compound & case & functional & remark & quadrupole coupling C_Q of ¹⁷O [MHz] & field-gradient asymmetry η \\
\hline
melt-quenched amorphous InGaZnO4 (quench rate 270 K/ps) & O atom (bonded to 2 Ga and 1 Zn; 2.97 Å from the defect) at an O vacancy holding two H (charge +2; as one H on metal and a hydroxyl; the missing O was bonded to 2 In and 2 Ga; nearest metals Ga at 1.8 Å, In at 2.0 Å, Ga at 2.4 Å, In at 2.6 Å and In at 3.7 Å) & r²SCAN & such values missed their lab check; a learned potential made the glass & 5.08 & 0.84 \\